{"formula": "Si(110) with a single hydrogen atom chemisorbed on each first-layer silicon atom", "case": "etch step (*Si)(*SiH)2Si(OH) + H2O(g) → (*SiH)2Si(OH)2 + *SiH (H2O breaking the Si-Si back bond), lateral cell size: 1.25 nm²", "xc": "r2SCAN+rVV10", "ZPE(TS) − ZPE(adsorbed reactant) [eV]": -0.02, "ZPE correction to E_TS (referenced to the separated reactants) [eV]": 0.05, "ΔZPE_ads (before reaction) [eV]": 0.08, "vibrational zero-point correction to the product energy with respect to the infinitely separated reactants [eV]": -0.01}
{"formula": "H-terminated Si(001)-(2×1)", "case": "reaction PH3(g) + H* → PH2* + H2(g) (exchange with a surface group; the two bonds swap partners) at a surface Ge atom next to Ge, 2.36 nm² simulation cell", "xc": "r2SCAN+rVV10", "zero-point correction to E_a from the adsorbed state [eV]": -0.09, "zero-point correction to E_TS, with the separated reactants as the zero of energy [eV]": -0.04, "ΔE_ZPE of adsorption, prior to reaction [eV]": 0.05, "ZPE correction to the reaction energy, separated reactants → separated products [eV]": -0.10}
{"formula": "amorphous SiO2 with 4.1 OH per nm²", "case": "reaction O-SiCl3* + H2O → O-SiCl2(OH)* + HCl (co-reactant's ligand exchange; following O-H* + SiCl4 → O-SiCl3* + HCl; the grafted Si is bonded to one O of the surface), 1.45 nm² cell", "xc": "r2SCAN+rVV10", "remark": "one patch of a glass that a learned potential made", "zero-point correction to E_a from the adsorbed state [eV]": -0.06, "zero-point correction to E_TS, with the separated reactants as the zero of energy [eV]": 0.02, "ΔE_ZPE of adsorption, prior to reaction [eV]": 0.09, "ZPE correction to the reaction energy, separated reactants → separated products [eV]": -0.04}